DFT results

r2SCAN gives CrVS3 (R-3) an average Bader volume per Cr atom of 9.5 Å3, an average Bader volume per V atom of 9.6 Å3 and an average Bader volume per S atom of 22.0 Å3.

r2SCAN+rVV10 predicts that tetragonal MgAl2Te4 (P-42m) has an average Bader volume per Mg atom of 7.5 Å3, an average Bader volume per Al atom of 8.8 Å3 and an average Bader volume per Te atom of 49.8 Å3.

r2SCAN gives monoclinic LiCm2IrO6 (P2_1/c) an average Bader volume per Li atom of 2.9 Å3, an average QTAIM atomic volume of Cm of 16.1 Å3, an average Bader volume per Ir atom of 11.0 Å3 and an average Bader volume per O atom of 12.1 Å3.

r2SCAN predicts that cubic La6Mg23Ru (Fm-3m) has an average Bader volume per La atom of 29.0 Å3, an average Bader volume per Mg atom of 24.7 Å3 and an average Bader volume per Ru atom of 31.3 Å3.

r2SCAN+rVV10 predicts that cubic ordered CsCd0.5Zn0.5Cl3 (Fm-3m) has an average Bader volume per Cs atom of 34.5 Å3, an average Bader volume per Cd atom of 15.5 Å3, an average Bader volume per Zn atom of 10.4 Å3 and an average Bader volume per Cl atom of 28.2 Å3.

r2SCAN gives Hf3Rh4Ge2Si2 (Immm) an average Bader volume per Hf atom of 13.6 Å3, an average Bader volume per Rh atom of 17.7 Å3, an average Bader volume per Ge atom of 18.9 Å3 and an average Bader volume per Si atom of 11.9 Å3.

r2SCAN gives Na2BiNpO6 (P21/c) an average Bader volume per Na atom of 8.6 Å3, an average Bader volume per Bi atom of 17.5 Å3, an average Bader volume per Np atom of 13.3 Å3 and an average Bader volume per O atom of 15.5 Å3.

r2SCAN gives tetragonal SrPd3As (P4/nmm) an average Bader volume per Sr atom of 17.8 Å3, an average Bader volume per Pd atom of 20.4 Å3 and an average Bader volume per As atom of 18.8 Å3.

r2SCAN+rVV10 predicts that HfZr3Se8 (R-3m) has an average Bader volume per Hf atom of 13.1 Å3, an average Bader volume per Zr atom of 13.2 Å3 and an average Bader volume per Se atom of 32.7 Å3.

r2SCAN+rVV10 gives monoclinic C3H6BiI2NS2 (C2/c) an average Bader volume per N atom of 10.8 Å3, an average Bader volume per H atom of 6.5 Å3, an average Bader volume per Bi atom of 24.2 Å3, an average Bader volume per C atom of 8.9 Å3, an average Bader volume per S atom of 30.2 Å3 and an average Bader volume per I atom of 48.3 Å3.

r2SCAN gives tetragonal SrCuIn6 (P4/mmm) an average Bader volume per Sr atom of 22.2 Å3, an average Bader volume per Cu atom of 17.7 Å3 and an average Bader volume per In atom of 27.7 Å3.

r2SCAN predicts that Sr2Ag7Al3 (P2/m) has an average Bader volume per Sr atom of 19.4 Å3, an average Bader volume per Ag atom of 23.3 Å3 and an average Bader volume per Al atom of 16.0 Å3.